PBE+D3(BJ) predicts that TiSeS [P-3m1] (-0.8% uniaxial strain along [11-20]) has a volume per atom of 19 Å³ per atom. rigid-ion Morse (force field) gives tetragonal ZrO2 (biaxially strained by +0.75% in the (110) plane) (remark: doubtful) an energy relative to the unstrained structure of 2.839 meV/atom and a direction-averaged in-plane stress σip (positive for tension) of 5.447 GPa. r²SCAN gives ordered Hf0.5Ti0.5Si [P21/m] (biaxially strained by -1.2% in the (001) plane) a density of states within about 0.2 eV of the Fermi energy of 0.253 states/eV per atom, an energy relative to the unstrained structure of 4.595 meV/atom and a direction-averaged in-plane stress σip (positive for tension) of -3.684 GPa. PET-OMat-S (machine-learned potential) predicts that LiCrPO4 [I-4] (remark: without LO-TO splitting) has a highest Γ-point phonon frequency of 961 cm^-1. GGA-PBE gives GaInPSb [Pmm2] (biaxially strained by -2% in the (001) plane) an energy relative to the unstrained structure of 6.022 meV/atom and a direction-averaged in-plane stress σip (positive for tension) of -1.723 GPa. PW91 predicts that Pt2GeSi [Pmc21] (+1% biaxial strain in the (001) plane) has a density of states within about 0.2 eV of the Fermi energy of 0.241 states/eV per atom. GGA-PBE predicts that Mg2SnSiO6 [R3] (-1.5% biaxial strain in the (0001) plane) has a strain perpendicular to the (0001) plane of 0.818 %. GGA-PBE gives AlGaN2 [R-3m] a volume per atom of 9 Å³ per atom.